Simulation summary

Compound, Symmetry, Theory, Smallest first-neighbour distance of iridium [Å], Maximum distance from Ir to its first-shell neighbors [Å]
monoclinic Sc₆NiRu₂Ir₃, C2/m, r2SCAN meta-GGA, 2.759, 2.770